Simulation summary

* CdHgZn4Te6 [P3m1]: MACE-MPA-0+D3(BJ) (machine-learned potential) (remark: without LO-TO splitting) highest-frequency Γ mode without LO–TO splitting 188 1/cm
* Ag5HCl4 [I4/mmm]: DFT-PBEsol (remark: without LO-TO splitting) highest-frequency Γ mode without LO–TO splitting 1722 1/cm